DFT results

crystal; case; method; remark; thermochemical threshold Eth(0 K) [eV]
the gas-phase dissociative ionization e⁻ + AsCl2(OEt) → AsCl(OEt) + Cl⁺ + 2 e⁻; -; r2SCAN-D4//ωB97X-D3(BJ); not checked against measurements; 16.44
gas-phase dissociative ionization e⁻ + MoCp(OH)2 → Mo(OH)2 + Cp⁺ + 2 e⁻; -; PBE0-D3(BJ)//ωB97X-D3(BJ); "not checked against measurements; a ground state's spin is unsure"; 11.62
gas-phase dissociative ionization e⁻ + Cu(nacnac)(PH3) → Cu(PH3) + nacnac⁺ (rearranged) + 2 e⁻; nacnac: N,N'-dimethyl-2,4-pentanediiminato; r2SCAN-D4//ωB97X-D3(BJ); not checked against measurements; 8.82
gas-phase dissociative electron attachment e⁻ + AlH(OiPr) → Al(OiPr) + H⁻; -; ωB97M-V//ωB97X-D3(BJ); not checked against measurements; 0.52
the gas-phase dissociative electron attachment e⁻ + Rh(CO)(PMe3) → Rh(PMe3)⁻ + CO; -; B2GP-PLYP-D3(BJ)//ωB97X-D3(BJ); not checked against measurements; 1.28
the gas-phase dissociative electron attachment e⁻ + BH(CO) → BH⁻ + CO; -; r2SCAN-D4//ωB97X-D3(BJ); not checked against measurements; 2.32
electron-impact fragmentation of ZnCl2(AsH3) gas into the cation ZnCl(AsH3)⁺ and the atomic anion Cl⁻; -; B2GP-PLYP-D3(BJ)//ωB97X-D3(BJ); not checked against measurements; 7.16
the gas-phase dissociative ionization e⁻ + NMe2Pr → nPr + NMe2⁺ + 2 e⁻; parent molecule: N,N-dimethylpropylamine; B2GP-PLYP-D3(BJ)//ωB97X-D3(BJ); "this method's mean absolute error is over its lab check's limit; a ground state's spin is unsure; the ion is taken intact, though it has a lower isomer"; 12.01
gas-phase dissociative electron attachment e⁻ + InMe(NCO) → InMe⁻ + NCO; -; r2SCAN-D4//ωB97X-D3(BJ); not checked against measurements; 2.41
gas-phase dissociative ionization e⁻ + RhCp(C2H4)(CO) → Rh(C2H4)(CO) + Cp⁺ + 2 e⁻; -; PBE0-D3(BJ)//ωB97X-D3(BJ); not checked against measurements; 11.75
the gas-phase ion-pair formation e⁻ + AcOtBu → (CH3)3COCO⁺ (as loosely held pieces) + CH3⁻ + e⁻; parent molecule: tert-butyl acetate; r2SCAN-D4//ωB97X-D3(BJ); not checked against measurements; 9.40
gas-phase dissociative electron attachment e⁻ + MoCpH2 → MoCpH⁻ + H; -; ωB97M-V//ωB97X-D3(BJ); not checked against measurements; 1.97